Calculated properties

With DFT-r2SCAN, we obtain for SrLuNi8B2 in P6/mmm a formation enthalpy of -0.33 eV atom⁻¹. As measured, AgFeO2 (delafossite, R-3m) has a density of 6.39 g/cm³ (single crystal, Berman balance in toluene). Calculations on AgFeO₂ in #33 with r2SCAN+U yield a crystal density of 5.84 g/cc and a formation energy with respect to competing phases of 83 meV atom⁻¹. With DFT-r2SCAN, we obtain for CaInGe in #194 a crystal density of 4.98 g/cc, a cohesion energy of 3.32 eV atom⁻¹ and a density of states at the Fermi energy of 0.13 per eV per atom. With PET-MAD, harmonic, on a structure that the potential relaxed and DFT didn't, we obtain for PbTaO₄ in #15 a wavenumber of the lowest-lying q = 0 optical phonon computed with an ML potential (negative for an unstable mode) of 45 cm^-1, a maximum phonon frequency at Γ from a machine-learned interatomic potential (no NAC) of 878 cm^-1, a lowest phonon frequency at cell-doubling wavevectors from a machine-learning potential (negative if imaginary) of 28 cm^-1, a largest imaginary phonon frequency from a machine-learning potential (given as negative, 0 if none) of 0 cm^-1, a highest phonon wavenumber calculated with a machine-learning force field of 890 cm^-1 and a mean phonon frequency ⟨ω⟩ (MLIP) of 328 cm^-1.